According to r2SCAN, ZrCrFe [Cmcm] has a magnetization M of 0.59 μB per atom.
According to r2SCAN, WReC₂ [P6₃/mmc] has a magnetization M of 0.00 μB per atom.
According to r2SCAN, Ti3FeN [Pm-3m] has a magnetization M of 0.42 μB per atom.
According to r2SCAN, BaCr2O4 [Fd-3m] has a magnetization M of 0.86 μB per atom.
At the r2SCAN+rVV10 level, Ag₂Cu₂O₃ [I4₁/amd] shows a magnetization M of 0.00 μB per atom.
At the r2SCAN level, Pu₅AgHg₂ [P2/m] (remark: the magnetic order is undecided) shows a magnetization M of 0.00 μB per atom.
According to r2SCAN, NiPd₆Hg₅ [P4/mmm] has a magnetization M of 0.06 μB per atom.
According to r2SCAN, K4Sr8Nb5V7O36 [I-4m2] has a magnetization M of 0.00 μB per atom.
At the r2SCAN+rVV10 level, Y₂Mn₂Te₅ [P4̄m2] (remark: the magnetic order is undecided) shows a magnetization M of 0.14 μB per atom.
According to HSE06, NiPtS₂ [Pmna] has a magnetization M of 0.00 μB per atom.
At the r2SCAN+U level, MgVP₂O₆N [C2] (remark: the magnetic order is undecided) shows a magnetization M of 0.18 μB per atom.
According to r2SCAN, Cu₈O₁₁ [Fdd2] (remark: the magnetic order is undecided) has a magnetization M of 0.08 μB per atom.
At the r2SCAN level, CaMo₃P [P4/nmm] shows a magnetization M of 0.00 μB per atom.
At the PBEsol level, CoPdGe [Cmcm] shows a magnetization M of 0.00 μB per atom.
According to r2SCAN, CoS [P6₃mc] has a magnetization M of 0.00 μB per atom.
According to r2SCAN+U, K₅Ti₃F₁₄ [P4/mnc] (remark: the magnetic order is undecided) has a magnetization M of 0.14 μB per atom.